| formula | symmetry | system | functional | remark | energy of the highest occupied state above the bulk valence band maximum, taken over both cores, for a bulk band gap of 2.35 eV [eV] | LUMO energy above the bulk valence-band edge, both cores considered, with a bulk bandgap of 2.35 eV [eV] |
|---|---|---|---|---|---|---|
| AlAs | F-43m | perfect screw dislocation, Burgers vector 1/2⟨110⟩, line along ⟨110⟩, lowest core structure found, dipole array with cores 19 Å apart | dielectric-dependent r2SCAN hybrid on r2SCAN geometries | the same calculation in HSE06 missed its lab check | 0.65 | 2.09 |